Computed values

Crystal; System; Theory; Remark; (+5/+4) charge transition level above the VBM of amorphous In2O3 [eV]
N_O point defect close to the interface of amorphous HfO2 on amorphous In2O3; 5.5 Å from interface 1 on the amorphous In2O3 side; TASK; "one site in one model; one charge is only metastable; the glass itself may hold the carrier; includes a wider rearrangement of the stack; an unsure charge correction; the same calculation in HSE06 missed its lab check"; 2.50